the gas-phase dissociative electron attachment e⁻ + HfCl(NH2)2 → Hf(NH2)2⁻ + Cl was studied in ωB97M-V//ωB97X-D3(BJ) (remark: not checked against measurements), where its thermochemical onset at 0 K equals 5.11 eV.
the electron-attachment-induced cleavage of vapor-phase CHF2OCH3 into neutral CH3OCF2 and the atomic hydrogen anion (parent molecule: difluoromethyl methyl ether) was studied in B2GP-PLYP-D3(BJ)//ωB97X-D3(BJ) (remark: not checked against measurements), where its thermochemical onset at 0 K equals 3.80 eV.
Within B2GP-PLYP-D3(BJ)//ωB97X-D3(BJ), the gas-phase dissociative electron attachment e⁻ + GeMeF → GeF⁻ + CH3 (remark: not checked against measurements) is found to have a thermochemical onset at 0 K of 1.81 eV.
Within r²SCAN-D4//ωB97X-D3(BJ), the gas-phase ion-pair formation e⁻ + SiHEt2 → SiHEt⁻ + C2H5⁺ + e⁻ (remark: not checked against measurements) is found to have a thermochemical onset at 0 K of 9.90 eV.
Within B2GP-PLYP-D3(BJ)//ωB97X-D3(BJ), the gas-phase dissociative electron attachment e⁻ + MoO2(acac)2 → MoO(acac)2⁻ + O (acac: acetylacetonato) (remark: not checked against measurements; a ground state's spin is unsure) is found to have a thermochemical onset at 0 K of 5.25 eV.
the gas-phase dissociative electron attachment e⁻ + BMe(OEt) → B(OEt)⁻ (as loosely held pieces) + CH3 was studied in CCSD(T)//ωB97X-D3(BJ) (remark: not checked against measurements), where its thermochemical onset at 0 K equals 1.44 eV.
Within r²SCAN-D4//ωB97X-D3(BJ), the gas-phase ion-pair formation e⁻ + Mo(O)MeCl → MoOCl⁺ + CH3⁻ + e⁻ (remark: not checked against measurements) is found to have a thermochemical onset at 0 K of 11.16 eV.
the gas-phase dissociative ionization e⁻ + CuCl(vtms) → Cu(vtms)⁺ (rearranged) + Cl + 2 e⁻ (vtms: vinyltrimethylsilane) was studied in ωB97M-V//ωB97X-D3(BJ) (remark: not checked against measurements), where its thermochemical onset at 0 K equals 10.49 eV.
Within r²SCAN-D4//ωB97X-D3(BJ), the gas-phase dissociative ionization e⁻ + ZrOF2 → ZrOF + F⁺ + 2 e⁻ (remark: not checked against measurements) is found to have a thermochemical onset at 0 K of 23.98 eV.
Within CCSD(T)//ωB97X-D3(BJ), the gas-phase dissociative electron attachment e⁻ + MoCp(NH2) → Mo(NH2)⁻ + Cp (remark: not checked against measurements) is found to have a thermochemical onset at 0 K of 3.36 eV.
Within ωB97M-V//ωB97X-D3(BJ), electron-impact cracking of RuBr4 gas to RuBr3⁺ + Br + 2e⁻ (remark: not checked against measurements; a ground state's spin is unsure) is found to have a thermochemical onset at 0 K of 11.18 eV.
Within r²SCAN-D4//ωB97X-D3(BJ), the gas-phase dissociative electron attachment e⁻ + TiF2(NMe2)2 → TiF2(NMe2)⁻ + NMe2 (remark: not checked against measurements; a ground state's spin is unsure) is found to have a thermochemical onset at 0 K of 2.83 eV.
the gas-phase dissociative electron attachment e⁻ + Ga(NMe3) → Ga⁻ + NMe3 was studied in r²SCAN-D4//ωB97X-D3(BJ) (remark: not checked against measurements; an atom's spin-orbit lowering may be too small), where its thermochemical onset at 0 K equals 0.16 eV.
Within B2GP-PLYP-D3(BJ)//ωB97X-D3(BJ), the gas-phase ion-pair formation e⁻ + RuMeF2 → RuMeF⁺ + F⁻ + e⁻ (remark: not checked against measurements) is found to have a thermochemical onset at 0 K of 9.82 eV.
the gas-phase ion-pair formation e⁻ + Rh(NO) → Rh⁺ + NO⁻ + e⁻ was studied in r²SCAN-D4//ωB97X-D3(BJ) (remark: not checked against measurements; an atom's spin-orbit lowering may be too small), where its thermochemical onset at 0 K equals 10.36 eV.
the gas-phase ion-pair dissociation e⁻ + ScFCl2 → ScCl2⁺ + F⁻ + e⁻ was studied in r²SCAN-D4//ωB97X-D3(BJ) (remark: not checked against measurements), where its thermochemical onset at 0 K equals 10.49 eV.
the gas-phase dissociative ionization e⁻ + GeH2(OMe)2 → GeH(OMe)2⁺ + H + 2 e⁻ was studied in PBE0-D3(BJ)//ωB97X-D3(BJ) (remark: not checked against measurements), where its thermochemical onset at 0 K equals 10.44 eV.
the gas-phase dissociative electron attachment e⁻ + Rh(hfac)(CO) → Rh(CO) + hfac⁻ (hfac: hexafluoroacetylacetonato) was studied in ωB97M-V//ωB97X-D3(BJ) (remark: not checked against measurements), where its thermochemical onset at 0 K equals -0.42 eV.
the gas-phase ion-pair formation e⁻ + Se(SiMe3)2 → Se(SiMe3)⁻ + SiMe3⁺ + e⁻ was studied in ωB97M-V//ωB97X-D3(BJ) (remark: not checked against measurements), where its thermochemical onset at 0 K equals 7.25 eV.
Within B2GP-PLYP-D3(BJ)//ωB97X-D3(BJ), the gas-phase dissociative ionization e⁻ + ZrF2(NMe2)2 → ZrF(NMe2)2⁺ + F + 2 e⁻ (remark: not checked against measurements) is found to have a thermochemical onset at 0 K of 12.50 eV.
the gas-phase ion-pair dissociation e⁻ + CHFCl2 → CFCl2⁺ + H⁻ + e⁻ was studied in r²SCAN-D4//ωB97X-D3(BJ) (remark: not checked against measurements), where its thermochemical onset at 0 K equals 11.41 eV.
Within r²SCAN-D4//ωB97X-D3(BJ), electron-impact cracking of SiHCl gas to SiCl⁺ + H + 2e⁻ (remark: not checked against measurements) is found to have a thermochemical onset at 0 K of 10.44 eV.
the process MoF4(OH)(g) + e⁻ → MoF3(OH)(g) + F⁺(g) + 2e⁻ was studied in PBE0-D3(BJ)//ωB97X-D3(BJ) (remark: not checked against measurements), where its thermochemical onset at 0 K equals 21.65 eV.
the electron-induced heterolytic dissociation AlCl3(OH2) → AlCl3⁻ + H2O⁺ in the gas phase was studied in CCSD(T)//ωB97X-D3(BJ) (remark: not checked against measurements), where its thermochemical onset at 0 K equals 12.33 eV.
Within ωB97M-V//ωB97X-D3(BJ), the gas-phase ion-pair formation e⁻ + SiHFCl2 → SiHCl2⁺ + F⁻ + e⁻ (remark: not checked against measurements) is found to have a thermochemical onset at 0 K of 11.01 eV.
gas-phase C2H4⁺ formation via e⁻ + WOCl4(C2H4) → WOCl4 + C2H4⁺ + 2e⁻ was studied in B2GP-PLYP-D3(BJ)//ωB97X-D3(BJ) (remark: not checked against measurements), where its thermochemical onset at 0 K equals 10.61 eV.
Within r²SCAN-D4//ωB97X-D3(BJ), the gas-phase ion-pair formation e⁻ + BCl3(NMe3) → BCl2(NMe3)⁺ + Cl⁻ + e⁻ (remark: not checked against measurements) is found to have a thermochemical onset at 0 K of 6.50 eV.
Within ωB97M-V//ωB97X-D3(BJ), the gas-phase dissociative electron attachment e⁻ + i-C3F7OCH3 → CH3OCFCF3⁻ + CF3 (parent molecule: heptafluoroisopropyl methyl ether) (remark: not checked against measurements) is found to have a thermochemical onset at 0 K of 2.30 eV.
Within B2GP-PLYP-D3(BJ)//ωB97X-D3(BJ), the gas-phase dissociative ionization e⁻ + HfF4(PMe3) → HfF4⁺ + PMe3 + 2 e⁻ (remark: not checked against measurements) is found to have a thermochemical onset at 0 K of 15.28 eV.
the gas-phase dissociative ionization e⁻ + Si(NMe2)2(OiPr) → Si(NMe2)2⁺ + OiPr + 2 e⁻ was studied in PBE0-D3(BJ)//ωB97X-D3(BJ) (remark: not checked against measurements), where its thermochemical onset at 0 K equals 10.30 eV.
Within r²SCAN-D4//ωB97X-D3(BJ), the gas-phase dissociative ionization e⁻ + WOCl4(NCMe) → WCl4(NCMe)⁺ + O + 2 e⁻ (NCMe: acetonitrile) (remark: not checked against measurements) is found to have a thermochemical onset at 0 K of 13.21 eV.
Within ωB97M-V//ωB97X-D3(BJ), the gas-phase ion-pair formation e⁻ + Me2C=CH2 → CH3CCH2⁺ + CH3⁻ + e⁻ (parent molecule: isobutene) (remark: not checked against measurements) is found to have a thermochemical onset at 0 K of 11.51 eV.